First-principles data

detailed balance with unit sticking on optB88-vdW//rev-vdW-DF2 gives CH2CCH2 adsorbate on NiAl(100), Al-terminated (remark: the same calculation in rev-vdW-DF2 missed its lab check on binding energies) a log10 k_des (s⁻¹) at 200 °C of -12.1, a log10 k_des (s⁻¹) at 300 °C of -6.9 and a log10 k_des (s⁻¹) at 400 °C of -3.3.